{"formula": "Y2CrMoCSi2", "sg": "Cm, monoclinic", "xc": "HSE06", "ΔHf [eV per atom]": -0.51}